Computed values

When a C atom (bonded to 3 H and N; one of 2 alike) of intact adsorbed HNMe2 on bare GaAs(110) (coverage 0.74 per nm²) is calculated with r2SCAN ΔSCF on r2SCAN+rVV10 geometries (remark: its lab check passed, but had no case like this), the core-level C 1s binding energy (from the vacuum level of the adsorbate-free surface, calibrated to one measured line) is 291.15 eV.
When the reaction Zr(acnac)2* + 2 F* → ZrF2(acnac)2(g) (acnac = 4-iminopent-2-en-2-olate) at the added Zr atom (originally bonded to 6 F) on β-ZrF4(100) with one extra ZrF4 unit (1.54 nm^2 surface supercell) is calculated with RPBE//r2SCAN+rVV10 (remark: not checked against measurements), the desorption energy of the etch product is 0.27 eV.
When the surface reaction SiHI3(ads) → SiI3(ads) + H(ads) on C49-TiSi2(021) with Si termination (lattice parameters a < c < b) is calculated with harmonic transition-state theory on r2SCAN+rVV10//rev-vdW-DF2 (remark: the same calculation in rev-vdW-DF2 missed its lab check on barriers; the surface itself rearranges; an adsorbate has partly split), the log10 of the backward rate constant in s⁻¹ (300 °C, per site at unit coverages) is 0.1.
We ran CCSD(T)//ωB97X-D3(BJ) on the reaction TeCl(NiPr2)(g) → Te(NiPr2)(g) + Cl(g) (remark: not checked against measurements) and found that its bond dissociation energy at 0 K is 2.72 eV.
We ran r²SCAN on an O atom (bonded to 3 Ga; 3.00 Å from the defect) at an O vacancy (charge +2; the missing O was bonded to 3 In and 1 Ga; nearest metals Ga at 1.8 Å, In at 2.1 Å, In at 2.1 Å, In at 2.6 Å and Ga at 3.8 Å) in amorphous InGaO_x (In/Ga = 2/1) (remark: such values missed their lab check; a learned potential made the glass; includes a lasting rearrangement of the glass) and found that its quadrupole coupling C_Q of ¹⁷O is 5.89 MHz and its field-gradient asymmetry η is 0.46.
When Al/Ru-terminated RuAl(110) with adsorbed CH2CO is calculated with rev-vdW-DF2 (remark: some starts fell apart, so it may be short-lived), the C-O bond length within the adsorbate is 1.36 Å.
We ran rev-vdW-DF2 on the reaction CH3OH* + Cl* → CH3O* + HCl* on Ru(0001) precovered with 5.9 Cl per nm² (1.02 nm² cell) (remark: this method missed its lab check on clean surfaces' barriers; the saddle has no imaginary mode on a rigid slab; the barrier may be too low, as DFT didn't follow the whole path; DFT didn't follow the whole path; the saddle is mainly another motion than the bond's breaking) and found that its activation barrier from the separately adsorbed reactants is 1.61 eV and its reverse activation barrier from the separately adsorbed products is 0.57 eV.
We ran r2SCAN+rVV10 on the band of the skeletal bend at CH bonded to two C and Hf (mixed with the bend of CH bonded to two C and Hf; skeletal bend at Hf bonded to six C and two O; the highest in wavenumber of 3 such; one mode per cell) at the reacting site after the step O-H* + Hf(MeCp)2Me(OMe) → O-Hf(MeCp)Me(OMe)* + MeCpH on α-cristobalite SiO2(101) with 4.9 single silanols per nm² (1.6 nm² cell) (remark: such values missed their lab check in r2SCAN+rVV10; the product may have lower forms) and found that its harmonic wavenumber is 872 cm-1.
We ran DD-RSH-CAM on a palladium interstitial in zinc-blende CdS in F-43m and found that its distance from the Pd atom to its nearest neighbour, S (charge +2) is 2.33 Å, its distance from the Pd atom to its nearest neighbour, S (charge +1) is 2.41 Å and its distance from the Pd atom to its nearest neighbour, S (charge 0) is 2.48 Å.
When isolated K adatom on an unsupported GaSe monolayer is calculated with r2SCAN+rVV10 (remark: such values missed their lab check), the transition level above valence band (+1/-1) is 2.25 eV, the transition level below conduction band (+1/-1) is 0.34 eV and the transition level relative to the vacuum level (+1/-1) is -3.83 eV.
We ran rev-vdW-DF2 on the band of the C-H stretch of CH3 bonded to N (the highest in wavenumber of 6 such; one mode per cell) at the reacting site after the step Hf(NMe2)4 → Hf(NMe2)3* + NMe2* on bare AlN(10-10) surface with no adsorbates (supercell cross-section 0.9 nm²) (remark: the product may have lower forms) and found that its mean length of the stretching bonds is 1.090 Å.
When vacancy-mediated migration of manganese in cubic ZrC in Fm-3m (substitutional on the C site, paired with V_C) is calculated with r²SCAN (remark: this method missed its lab check; a lower path may be missing), the activation energy of diffusion at a fixed vacancy concentration is 2.18 eV.
We ran HISS on Mg on Si's site next to Si on N's site in beta-Si3N4 in P63/m (on the N site with 3 Si neighbours at a mean 1.74 Å, net spin 1 μB at charge -2 and 0 μB at charge -3) (remark: the pair isn't bound at some charges; such values missed their lab check) and found that its relaxation energy (charge -2, from the geometry of charge -3) is 1.26 eV, its Huang Rhys factor (charge -2, from the geometry of charge -3) is 29, its effective phonon energy (charge -2, along the -2/-3 configuration coordinate) is 38 meV, its relaxation energy (charge -3, from the geometry of charge -2) is 1.16 eV, its Huang Rhys factor (charge -3, from the geometry of charge -2) is 24 and its effective phonon energy (charge -3, along the -2/-3 configuration coordinate) is 43 meV.
When an ordered monolayer of the alcohol C4H10O (R-OH → RO* + ½ H2, R = butyl) on bare Ir(111) surface is calculated with rev-vdW-DF2 (remark: not checked against measurements; a thicker slab probably binds a little more strongly; a small difference, which magnifies errors), the reaction energy per added molecule (on going from 3.93 to 4.49 per nm², negative if favourable) is -0.2 eV and the reaction energy per added molecule (on going from 4.49 to 5.24 per nm², negative if favourable) is -0.4 eV.
When the reaction Hf(NH)Br* + H* → Hf(NH)* + HBr* on the Hf/N-terminated HfN(100) surface is calculated with rev-vdW-DF2 (remark: this method missed its lab check; freeing the products takes more than this barrier; probably too high; only an estimate, as no saddle converged; a reactant or product has no intact minimum), the activation barrier from the separately adsorbed reactants is 3.52 eV.
We ran r²SCAN on a defect pair of lithium replacing gallium and zinc replacing gallium in hexagonal GaN (ground-state configuration in each charge state) (remark: not checked against measurements) and found that its relaxation volume (charge -1, Fermi level at the valence band top) is 3.1 Å³, its relaxation volume (charge -1, Fermi level at the conduction band bottom) is -2.6 Å³, its slope of the formation energy with tensile biaxial strain in the (001) plane (charge -1, Fermi level at the valence band top) is -51 meV/%, its slope of the formation energy with tensile strain under uniaxial stress along [100] (charge -1, Fermi level at the valence band top, minimum over orientations) is -46 meV/% and its slope of the formation energy with tensile strain under uniaxial stress along [100] (charge -1, Fermi level at the valence band top, maximum over orientations) is -3 meV/%.